First-principles data

- reaction 1/2 [Cu(Me-amd)]2(g) → Cu(s) + CH3CHNCH3(g) + HCN(g) + 1/2 H2(g), Me-amd: N,N'-dimethylacetamidinate: ωB97M(2) with measured sublimation enthalpies (remark: the same calculation in ωB97M-V missed its lab check) enthalpy of reaction at 298 K 1.34 eV
- the reaction 2 MoOCl4(g) + 7 SiH2Cl2(g) → MoSi2(s) + MoO2Cl2(g) + 5 SiCl4(g) + 7 H2(g): ωB97M-V with measured sublimation enthalpies and rev-vdW-DF2's formation energy of the solid (remark: this method missed its lab check) enthalpy of reaction at 298 K -7.89 eV
- reaction MoO2Br2(g) + 1/2 chd(g) → Mo(s) + 1/3 C6H6(g) + CO2(g) + 2 HBr(g), chd: 1,3-cyclohexadiene: ωB97M-V with measured sublimation enthalpies (remark: this method missed its lab check) enthalpy of reaction at 298 K -0.40 eV
- the reaction NbCl5(g) + 13/8 Si2H6(g) → NbSi2(s) + 5/4 SiCl4(g) + 39/8 H2(g): CCSD(T) with measured sublimation enthalpies and rev-vdW-DF2's formation energy of the solid enthalpy of reaction at 298 K -3.96 eV
- the reaction Ir(EtCp)(chd)(g) + 13 HCOOH(g) → Ir(s) + 26 CO(g) + 43/2 H2(g), chd: 1,3-cyclohexadiene: ωB97M(2) with measured sublimation enthalpies (remark: the same calculation in ωB97M-V missed its lab check) enthalpy of reaction at 298 K 20.38 eV
- reaction Ru(acac)2(CO)2(g) + 6 (CH3)2NNH2(g) → Ru(s) + 6 CH3NCH2(g) + 6 HCN(g) + 6 CO(g) + 13 H2(g), acac: acetylacetonate: CCSD(T) with measured sublimation enthalpies enthalpy of reaction at 298 K 12.31 eV
- reaction 2 Ta(CH3O)5(g) + 11 [Al(CH3)2Cl]2(g) → Ta2Al(s) + 10 Al(CH3O)(CH3)2(g) + 11 Al(CH3)Cl2(g) + 13 CH3(g): ωB97M-V with measured sublimation enthalpies and rev-vdW-DF2's formation energy of the solid (remark: this method missed its lab check) enthalpy of reaction at 298 K 36.86 eV
- reaction Rh(MeCp)(chd)(g) + 6 (CH3)2NNH2(g) → Rh(s) + C6H6(g) + 6 CH3NCH2(g) + 6 HCN(g) + 21/2 H2(g), chd: 1,3-cyclohexadiene: ωB97M-V with measured sublimation enthalpies (remark: this method missed its lab check) enthalpy of reaction at 298 K 7.57 eV
- the reaction 2 [IrCl3]2(g) + 18 SiH2I2(g) → Ir4Si5(s) + 9 SiI4(g) + 4 SiHCl3(g) + 16 H2(g): ωB97M(2) with measured sublimation enthalpies and rev-vdW-DF2's formation energy of the solid (remark: the same calculation in ωB97M-V missed its lab check) enthalpy of reaction at 298 K -23.82 eV
- the reaction 3 RhCl(PF3)2(g) + 11 SiH3Cl(g) → Rh3Si4(s) + 6 PF3(g) + 7 SiCl2(g) + 33/2 H2(g): ωB97M-V with measured sublimation enthalpies and rev-vdW-DF2's formation energy of the solid (remark: this method missed its lab check) enthalpy of reaction at 298 K -0.03 eV
- reaction 2 Ru(dmbd)(CO)3(g) + 3 SiH2I2(g) → Ru2Si3(s) + 6 C2H2(g) + 6 CO(g) + 7 H2(g) + 3 I2(g), dmbd: 2,3-dimethylbutadiene: ωB97M(2) with measured sublimation enthalpies and rev-vdW-DF2's formation energy of the solid (remark: the same calculation in ωB97M-V missed its lab check) enthalpy of reaction at 298 K 19.25 eV
- the reaction Ti(CH3)2Cp2(g) + 2 SiH2I2(g) → TiSi2(s) + 12/5 CpH(g) + 4/5 H2(g) + 4 HI(g): ωB97M(2) with measured sublimation enthalpies and rev-vdW-DF2's formation energy of the solid (remark: the same calculation in ωB97M-V missed its lab check) enthalpy of reaction at 298 K 3.37 eV